Q: What does r2SCAN+SOC give for V substituting for Ta in TaB (Cmcm) (1 in 14)?
A: The N(E) within ~0.4 eV of EF is 0.204 states/eV per atom.

Task: estimate the BLYP result for Pd-site Pt (Pt(Pd)) in CuPd3Ba8 (R-3m) (1 out of 6).
Answer: N(E) within ~0.4 eV of EF 0.580 states/eV per atom

Task: estimate the HSE12 result for Sn3AlIr4La2 (P-4m2).
Answer: N(E) within ~0.4 eV of EF 0.469 states/eV per atom

Q: What does PBEsol give for Mo2CaGe2C (P4/mmm)?
A: The N(E) within ~0.4 eV of EF is 0.487 states/eV per atom.